Computed values

r2SCAN+rVV10 predicts that iron-doped ZrO2, monoclinic P21/c polymorph, 6.25% cation-site substitution, 1.56% of O sites vacant as compensation (σ = 0, single SQS configuration, Zr30Fe2O63) (remark: not checked against measurements) has an energy relative to the polar orthorhombic Pca2_1 phase of -36.8 meV per formula unit. GGA-PBEsol gives the antipolar Pbca phase of HfO2 with 6.25% cation-site La and 3.12% anion-site F substitution (σ = 0, single SQS configuration, Hf30La2O62F2) (remark: not checked against measurements) an energy relative to the polar orthorhombic Pca2_1 phase of -10.1 meV per formula unit. r2SCAN+rVV10 gives vacancy-compensated Mn-doped HfO2 in the antipolar Pbca structure, 3.12% Mn on cation sites, 1.56% V_O on O sites (σ = 0, single SQS configuration, Hf31MnO63) (remark: not checked against measurements) an energy relative to the polar orthorhombic Pca2_1 phase of -16.5 meV per formula unit. HSE06 on r2SCAN+rVV10 geometries gives antipolar orthorhombic (Pbca) HfO2 with Gd on 6.25% of the cation sites, Ti on 3.12% of the cation sites and compensating vacancies on 1.56% of the O sites (stress-free, one quasi-random Hf29Gd2TiO63 cell) (remark: not checked against measurements) an energy relative to the polar orthorhombic Pca2_1 phase of -9.9 meV per formula unit. HSE06 on r2SCAN+rVV10 geometries predicts that tetragonal (P42/nmc) Hf0.5Zr0.5O2 with Al on 6.25% of the cation sites, Sc on 6.25% of the cation sites and compensating vacancies on 3.12% of the O sites (stress-free, one quasi-random Hf14Zr14Al2Sc2O62 cell) (remark: the same calculation in r2SCAN+rVV10 missed its lab check; a more distorted form of the stress-free polar phase is lower; the tetragonal cell is distorted, and is tetragonal only on average) has an energy relative to the polar orthorhombic Pca2_1 phase of -32.3 meV per formula unit. GGA-PBEsol gives non-polar orthorhombic (Pbcn) HfO2 with Sn on 12.5% of the cation sites (stress-free, one quasi-random Hf28Sn4O64 cell) (remark: not checked against measurements) an energy relative to the polar orthorhombic Pca2_1 phase of 21.6 meV per formula unit. r2SCAN+rVV10 predicts that lutetium-doped ZrO2, monoclinic P21/c polymorph, 12.5% cation-site substitution, 3.12% of O sites vacant as compensation (σ = 0, single SQS configuration, Zr28Lu4O62) (remark: not checked against measurements) has an energy relative to the polar orthorhombic Pca2_1 phase of -20.6 meV per formula unit. r2SCAN+rVV10 predicts that Ge-doped non-polar orthorhombic Hf0.5Zr0.5O2 (Pbcn), Ge on 3.12% of cation sites, 1.56% of O sites vacant and uncompensated (σ = 0, single SQS configuration, Zr16Hf15GeO63) (remark: not checked against measurements) has an energy relative to the polar orthorhombic Pca2_1 phase of 97.3 meV per formula unit.